Calculated properties

the gas-phase dissociative ionization e⁻ + RuMe(CO)2 → RuMe(CO) + CO⁺ + 2 e⁻ by r2SCAN-D4//ωB97X-D3(BJ) (remark: not checked against measurements) → thermochemical reaction threshold ΔE(0 K) 15.78 eV
α-quartz SiO2 (P3221), Hf on Si's site next to a vacancy of O, charge +1, spin 1/2, about C1 symmetry, nucleus: O with 1 Si at 1.63 Å and 1 Hf at 1.88 Å, 4.57 Å from the atom with the most spin by r2SCAN on HSE06 geometries (remark: this charge is never the stable one; in a test radical the isotropic part was over 25% off the all-electron value) → isotropic hyperfine interaction with the oxygen-17 nucleus -4.39 MHz, b(¹⁷O) in A∥ = a + 2b -2.82 MHz
amorphous InGaZnO₄, In atom (neighbours O at 2.10, 2.20, 2.23, 2.24 and 2.41 Å; H at 1.80 Å; nearest metal Zn at 3.09 Å; 1.8 Å from the defect) at an O vacancy holding one H (charge -1; as H on metal; the missing O was bonded to 3 In and 1 Ga; nearest metals Ga at 1.5 Å, Zn at 1.9 Å, Ga at 2.2 Å, Zn at 3.2 Å and Ga at 3.3 Å) by LAK on r2SCAN geometries (remark: such values missed their lab check, which had only other elements; a learned potential made the glass; metals trap two of the electrons, and in HSE06 such forms are almost never as stable as charge +1) → C_Q (e²qQ/h) of ¹¹⁵In -291 MHz, asymmetry η_Q of the quadrupole coupling tensor 0.72
reactant complex of the gas-phase reaction CoCp(CO) + Si(NH2)4 → CoH(NHSi(NH2)3)Cp(CO), triplet; second reactant: a molecular model of an amino group; surface modeled: silicon nitride by r2SCAN-D4//ωB97X-D3(BJ) (remark: not checked against measurements) → ΔH_298 with respect to the isolated reactants -63.4 kJ/mol
gaseous GaH(NEtMe), name: (ethylmethylamido)hydridogallium by r2SCAN-D4//ωB97X-D3(BJ) (remark: not checked against measurements) → vertical ionisation energy (VIE) 7.63 eV, adiabatic ionisation energy 6.37 eV, vertical first electron affinity 0.66 eV, adiabatic electron affinity (EA_a) 1.25 eV, negative-ion vertical detachment energy 1.59 eV
h-BN (P63/mmc), Zn on B's site by HSE06 (remark: this charge state isn't settled) → distance between Zn and its nearest neighbor N in the +1 charge state 1.92 Å, displacement of Zn from the lattice site in charge state +1 1.25 Å, distance between Zn and its nearest neighbor N in the 0 charge state 1.85 Å, displacement of Zn from the lattice site in charge state 0 1.15 Å, distance between Zn and its nearest neighbor N in the -1 charge state 1.83 Å, displacement of Zn from the lattice site in charge state -1 1.09 Å
amorphous gallium-zinc oxide (1:5 Ga:Zn), Zn atom (bonded to 4 O at 1.91 to 1.97 Å), defect-free quenched configuration #1 by r2SCAN (remark: such values missed their lab check; a learned potential made the glass) → ⁶⁷Zn quadrupole coupling constant (C_Q) -18.9 MHz, asymmetry η_Q of the quadrupole coupling tensor 0.68
4H-SiC (P63mc), B on C's site, in its lowest form at each charge by DD-r2SCAN (remark: not checked against measurements) → trap level E_t − E_v (0/1-) 0.83 eV, pressure dependence of the (0/-1) level above E_V, d(E_T − E_V)/dP 3 meV/GPa, pressure coefficient of E_C − ε(0/-1) 0 meV/GPa; vs expt.: SiC (4H, P63mc): defect level above the valence band = 0.65 eV (for B, acceptor, deep level)
bare (111) face of copper, reaction Hf(NMe2)4 → C8H23HfN4* + H* (by C-H scission; Hf(NMe2)4 = tetrakis(dimethylamido)hafnium) at a full inhibitor layer of butylamine (bound by BuNH2 → C4H10N* + ½ H2; 6.1 per nm²), A = 1.48 nm² per cell by r2SCAN+rVV10 (remark: not checked against measurements; a surface atom is drawn up, over an unknown barrier; from a constrained structure, not a true saddle) → E_TS relative to the separated reactants 3.82 eV, E_TS − E_IS, with the adsorbed state as initial state (IS) 4.30 eV
a-InGaZnO (In:Ga:Zn = 1:1:4), Zn atom (bonded to 4 O; 1.72 Å from the defect) at an O vacancy (charge 0; the missing O was bonded to 2 Ga and 1 Zn; nearest metals Ga at 1.4 Å, Ga at 1.6 Å, Zn at 1.7 Å, Ga at 3.1 Å and Ga at 3.5 Å) by r2SCAN (remark: not checked against measurements; a learned potential made the glass; with the core hole its sign may differ) → ΔE_B(Zn 1s, initial state) with respect to the pristine-film Zn average 0.95 eV, initial-state Zn 1s core-level binding energy shift relative to the same atom in the defect-free structure 0.88 eV
reaction CHC* → CH* + C* on Al/Sc-terminated Al3Sc(111) precovered with 13.8 N per nm², in-plane cell area 1.16 nm² by harmonic transition-state theory on RPBE//rev-vdW-DF2 (remark: the surface itself rearranges; the layer rearranges into a higher form than its reference, and a lower one may exist; an adsorbed state may be short-lived; an adsorbed atom has sunk below the surface; the layer has a lower arrangement that the search missed; the barrier may be too high, as the path starts above the reactants' lowest state; counts from the reactant's rearranged layer; the top may be too high, as its layer is in a higher form than the reactant's; the layer is metastable) → log10 of the reverse rate constant in s⁻¹ at 300 °C, per site at unit coverages -8.7
intermediate of the gas-phase ligand exchange Al(CH3CH(CH3)O)(CH3)2 + BH3 → AlH(CH3)2 + BH2OCH(CH3)2, S = 0, new bonds formed and old bonds not yet broken by ωB97X-D3(BJ) → B–O separation for the bond created by the reaction 1.55 Å, bond order (Mayer) of the B–O bond formed on going from reactants to products 0.65
pair of neutral Sc and In atoms in vacuum, lowest-energy state found, classical scattering from the repulsive branch, as a function of c.m. collision energy by scalar-relativistic CCSD(T) (remark: not checked against measurements; less sure, as one determinant describes the pair poorly) → σ_MT(E = 100 eV) 4.55 Å², σ_MT(E = 300 eV) 2.68 Å², σ_MT(E = 1000 eV) 1.41 Å², σ_MT(E = 3000 eV) 0.715 Å²
gaseous Mo(OEt)⁻, quintet, anion of: ethoxomolybdenum by ωB97M-V//ωB97X-D3(BJ) → spin-state splitting E_el(septet) − E_el(quintet) 0.30 eV
adsorbate-free Rh (111) facet, surface Rh atom (bonded to 9 Rh, and to C of the adsorbate; 0.1 Å above the adsorbate-free surface's top heavy atom) beside the adsorbed product of the step ZnEt2 → ZnEt* + Et*, at a coverage of 1.01/nm² by r2SCAN+rVV10 (remark: the product may have lower forms) → shortest Rh–Rh bond 2.68 Å, length of the longest rhodium–rhodium bond 2.77 Å, bond length between surface Rh and adsorbate C 2.08 Å
O₂ on chlorinated r-TiO₂(110) with terminal and bridging Cl densities of 2.6 and 2.6 nm⁻², molecular adsorption, coverage 0.87 nm⁻² by rev-vdW-DF2//r2SCAN+rVV10 (remark: not checked against measurements; depends on the slab's thickness) → E_ads (negative for stable adsorption) -0.16 eV